DFT results

| Crystal | Symmetry | System | Theory | Remark | Result |
|---|---|---|---|---|---|
| free-standing ZrO2 slab (parent phase: monoclinic P21/c, orientation: (-111), cation layers: 5) | - | biaxial strain ε = -3%, bare surfaces | one-shot HSE06 on r²SCAN+rVV10 orbitals and geometries | not checked against measurements; the k-mesh can miss a band edge | χ (bulk CBM, two-surface average) 2.71 eV |
| diamond cubic Si | - | C_{i}-Al_{Si} complex, charge 0, spin 1/2, about C2v symmetry, nucleus: C with 2 Si at 1.82 Å and 1 Al at 1.88 Å, part of the defect and with the most spin | r²SCAN on HSE06 geometries | in a test radical the isotropic part was over 25% off the all-electron value | ¹³C Fermi contact term a 104 MHz; ¹³C anisotropic hyperfine parameter b (A∥ = a + 2b) 50.8 MHz |
| cubic AlAs | - | Se_{As} center | r²SCAN with HSE06 band edges | this method missed its lab check | most positive thermodynamically stable charge state 1 e; lowest stable charge state q 0.00 e |
| solid Zr(C8H14NO2)2(OtBu)2 (C8H14NO2 has SMILES CC1(C)COC(C(C)(C)[O-])=N1) | - | disordered molecular crystal modeled as ordered, space group P21/c, 4 formula units in the primitive cell | PBE0-D4//rev-vdW-DF2 | the same calculation in rev-vdW-DF2 missed its lab check on differences between like compounds | sublimation energy excluding zero-point and thermal contributions 111.7 kJ mol⁻¹; ΔH_sub(298 K) estimated as ΔE_static − 2RT 106.7 kJ mol⁻¹; change in D4 dispersion energy on sublimation (static, gas minus crystal) 128.1 kJ mol⁻¹ |
| gaseous GeCl3(OtBu) | - | name: (tert-butoxy)trichlorogermane | ωB97M-V without VV10//ωB97X-D3(BJ) | not checked against measurements | isotropic static electronic polarizability 18.3 Å³ |
| reaction Rh(Me-amd)(CO)* → Rh(CO)* + Me-amd* on Al/Rh-terminated RhAl(110) | - | Me-amd: N,N'-dimethylacetamidinate | r²SCAN+rVV10//rev-vdW-DF2 | this method puts whole depositions too far uphill | ΔE_rxn (species adsorbed separately) 0.39 eV |
| gas-phase DEA reaction AlF2Cl + e⁻ → AlFCl + F⁻ | - | - | ωB97M-V//ωB97X-D3(BJ) | not checked against measurements | thermodynamic threshold energy at 0 K 3.30 eV |
| atomic Zn adsorbed on Ru(0001) | - | - | detailed balance with unit sticking on optB88-vdW//rev-vdW-DF2 | the same calculation in rev-vdW-DF2 missed its lab check on binding energies | log10 of the rate constant for desorption in s⁻¹ at 200 °C -2.7; log10 of the rate constant for desorption in s⁻¹ at 300 °C 0.2; log10 of the rate constant for desorption in s⁻¹ at 400 °C 2.2 |
| reaction Ti(CH3)2Cp2* → Ti(CH3)Cp2* + CH3* on Si-terminated C54-TiSi2(111) | - | - | rev-vdW-DF2 | the barrier may be too low, as DFT didn't follow the whole path | Ti-C separation at the saddle point for the dissociating bond 2.84 Å; magnitude of the imaginary frequency at the transition state in the rigid-slab approximation 70 cm-1; transition-state net Bader charge of the adsorbate -0.33 e; ΔZPE‡ (forward) 0.00 eV |
| gas-phase electron–Zn(SiCl3)Cl collision process yielding the Zn(SiCl3)⁺ fragment ion, a neutral Cl atom and 2 free electrons | - | - | B2GP-PLYP-D3(BJ)//ωB97X-D3(BJ) | not checked against measurements | thermodynamic threshold energy at 0 K 11.63 eV |
| breakdown of Al(CH2CHCH2)Cl already adsorbed on Al/Ir-terminated IrAl(110) into AlCl* and CH2CHCH2* | - | - | RPBE//rev-vdW-DF2 | this method puts whole depositions too far uphill | ΔE_rxn (species adsorbed separately) -0.51 eV |
| beta-Ga2O3 | - | F_{O} center, 4i Wyckoff site, 3 Ga neighbours, mean distance 1.91 Å | HSE06 | - | nearest-neighbour distance dNN of F (neighbour: Ga), charge +1 1.94 Å; magnitude of the F displacement from its lattice site for defect charge +1 0.11 Å |
| gas-phase reaction HfCl3(SMe) → HfCl3 + SMe | - | - | PBE0-D3(BJ) | not checked against measurements | ΔH_diss(298 K) of the bond 364.6 kJ mol⁻¹; molar reaction entropy Δ_rS_m at 298 K and 1 bar 158 J/(mol K) |
| the aqueous cleavage of the Si-N bond of Si(SiH3)(NH2)2-NHSiH3 (a cluster model of silicon-rich nitride) by HF | - | 3 further explicit waters, etchant at 1 mol/L, associative path | LC-ωPBE-D3(BJ)/SMD//B3LYP-D4 | this method missed its lab check; the change with temperature is unreliable; probably overstates the barrier, as another protonated group would leave first; ωB97M-V's Si-N barriers are far below those from measured etch rates | base-10 logarithm of the per-bond Eyring rate in s⁻¹ at 80 °C and an etchant concentration of 1 mol L⁻¹ 2.0 |
| polar Pca2₁ phase of ZrO2 with 6.25 cat.% Gd and compensating vacancies on 1.56% of O sites | - | (001) film, 0% biaxial strain, Zr30Gd2O63 SQS cell, homogeneous polarization switching via Pbcm with O crossing the cation planes | r²SCAN+rVV10 | - | mean anion–cation relative displacement 0.738 Å; average dynamical charge per anion along the switching path -2.01 e |
| single Pb atom on freestanding 1H-TaS2 monolayer with an S divacancy formed by removing the top and bottom S atoms of one column | - | relaxed adsorption geometry | rev-vdW-DF2 | the same calculation in r2SCAN+rVV10 missed its lab check | distance of the atom from the monolayer mid-plane 2.73 Å |
| wurtzite GaN | P63mc, hexagonal | Na_{Ga} center, charge +1, spin 3/2, about C3v symmetry, nucleus: N with 3 Ga at 1.94 to 1.96 Å and 1 Na at 2.23 Å, with the most spin, mean of 3 alike | r²SCAN on HSE06 geometries | in a test radical the isotropic part was over 25% off the all-electron value | ¹⁴N Fermi contact hyperfine constant 14.5 MHz; ¹⁴N dipolar HFCC A_dip (A∥ = A_iso + 2A_dip) 10.5 MHz |
| methyl-functionalized amorphous SiO2 (model of SiOCH) with 2.8 Si-CH3/nm² and 1.4 OH/nm² | - | reaction O-H* + Ru(tmm)(CO)3 → O-Ru(CO)3(tmm·H)* (Ru(tmm)(CO)3 = tricarbonyl(trimethylenemethane)ruthenium) at a full inhibitor layer of butyltrihydroxysilane (bound by Si(nBu)(OH)3 → SiC4H11O3* + H*; 2.8 per nm²), 1.45 nm² surface unit cell, gas-phase pressure of 10 Pa | transition-state theory on r²SCAN+rVV10 | not checked against measurements; from a constrained structure, not a true saddle; one patch of a glass that a learned potential made; the slab may have a lower form; the true top may be higher; with estimated vibrations | log₁₀ of the Arrhenius prefactor for the surface reaction starting from the adsorbed state, in s⁻¹, at 250 °C 13.1; log10 k_fwd (k_fwd in s⁻¹, adsorbed reactant) at 250 °C -7.1 |
| hydroxylated monoclinic HfO2 (-111) facet with 2.3 terminal OH and 2.3 μ-OH groups per nm² | - | F atom (bonded to S, and to Hf of the surface) of intact adsorbed SF6, adsorbate coverage of 0.76 per nm² | r²SCAN on r²SCAN+rVV10 geometries | - | ground-state Bader charge of F -0.69 e |
| gas-phase electron–HfCl(NH2)2 collision process yielding the Hf(NH2)2⁺ fragment ion, a neutral Cl atom and 2 free electrons | - | - | r²SCAN-D4//ωB97X-D3(BJ) | not checked against measurements | thermodynamic threshold energy at 0 K 11.60 eV |
| Cl-covered Si(001)-2×1 | - | reaction SiH3(g) + Cl* → SiH3Cl(g) (abstraction by a radical) at a surface Ge atom next to Si, in-plane supercell area 2.36 nm² | HSE06-D3(BJ)//r²SCAN+rVV10 with a ωB97M-V cluster correction | not checked against measurements | reaction energy from separated reactants to separated products -1.14 eV; reaction energy to the adsorbed product state, referenced to the separated reactants, before desorption -1.46 eV; energy needed to release the adsorbed product into the gas phase 0.31 eV |
| the reaction C2H5* → C2H4* + H* on Si-terminated tetragonal MoSi2(112) | - | - | rev-vdW-DF2 | - | C-H separation at the saddle point for the dissociating bond 1.68 Å; magnitude of the imaginary frequency at the transition state in the rigid-slab approximation 548 cm-1; transition-state net Bader charge of the adsorbate -0.52 e; ΔZPE‡ (forward) -0.16 eV |
| SnS2 monolayer on a polar CuInP2Se6 monolayer | - | commensurate √3×√3/1×1 stack, 30° relative rotation, matching strain applied to the polar layer, its dipole moment directed towards SnS2, which faces its copper side | optB86b-vdW | not checked against measurements | Ev(SnS2) − Ev(polar layer) -1.235 eV; valence band edge Ev of SnS2 referenced to the vacuum level beneath the polar layer -6.967 eV; conduction band minimum of SnS2 relative to the vacuum level below the polar layer -5.395 eV |
| non-crystalline In-Zn oxide of metal composition In:Zn = 1:5 | - | O atom (bonded to 2 In and 2 Zn; 2.43 Å from the defect) at an O vacancy (charge +2; the missing O was bonded to 3 In; nearest metals In at 2.1 Å, In at 2.3 Å, In at 2.9 Å, Zn at 2.9 Å and Zn at 3.1 Å) | r2SCAN | not checked against measurements; a learned potential made the glass; includes a lasting rearrangement of the glass; without the cell's charged background, about 0.2 eV higher per unit of positive charge; with the core hole its sign may differ | initial-state chemical shift of the O 1s binding energy from its mean in the defect-free film -0.12 eV; initial-state oxygen 1s core-electron binding energy minus that of the same atom without the defect -0.02 eV |